Computed values

## TlAcSeS (R3m, no. 160)
r2SCAN+rVV10 shifted to the HSE06 gap results
index of refraction at 589 nm for light polarized perpendicular to the c-axis: 2.74
index of refraction along c at a wavelength of 589 nm: 2.73

## TlLaTeS (R-3m, no. 166)
r2SCAN+rVV10 shifted to the HSE06 gap results
index of refraction at 589 nm for light polarized perpendicular to the c-axis: 3.31
index of refraction along c at a wavelength of 589 nm: 3.56